With PBEsol, we obtain for Al in place of Si at the coincident-lattice interface between the Si-terminated (111) face of NiSi2 and the N-terminated (111) face of TiN (one solute atom per 0.88 nm², matched at 7:12 surface cells, rotated by 10.9°, TiN strained by -2.8% and -2.8%) (remark: not checked against measurements; an idealized interface, with no sites tried inside the TiN) an energy change on moving the solute from a substitutional site in bulk NiSi2 to the most stable segregation site of 0.05 eV.
With r2SCAN, we obtain for Mn on a Si site at the Σ5 (210)[001] symmetric tilt grain boundary of CaF2-type NiSi2 (substituting for Si 1.9 Å from the boundary plane, one solute atom per 1.30 nm²) (remark: not checked against measurements) a segregation energy relative to a substitutional site in bulk NiSi2 (negative = favorable segregation) of 0.03 eV.
With r2SCAN, we obtain for S-for-Ni substitution at the coincidence-site-lattice interface of NiSi2(111) and 3C-SiC(111), both Si-terminated (one solute atom per 1.13 nm², matched at 9:13 surface cells, rotated by 13.9°, SiC strained by 2.9% and 2.9%) (remark: not checked against measurements; an idealized interface, with no sites tried inside the SiC; the solute relaxes over 1 Å off that site) an energy change on moving the solute from a substitutional site in bulk NiSi2 to the most stable segregation site of -2.07 eV.